Simulation summary

When an O atom (bonded to 1 In, 1 Ga and 1 Zn at 1.80 to 2.02 Å) in In-Ga-Zn oxide (amorphous, 1:3:2 metal atomic ratio) (pristine structure from quench run 7) is calculated with HSE06 on r²SCAN geometries (remark: such values missed their lab check; a learned potential made the glass), the ¹⁷O quadrupole coupling C_Q (eQV_zz/h) is 5.61 MHz.
When an O atom (bonded to 1 In, 1 Ga and 2 Zn at 1.83 to 2.49 Å) in reduced-density amorphous InGaZnO4 (ρ = 5.53 g cm⁻³) (pristine structure from quench run 6) is calculated with r²SCAN with semicore states (remark: such values missed their lab check; a learned potential made the glass), the ¹⁷O quadrupole coupling C_Q (eQV_zz/h) is 4.07 MHz.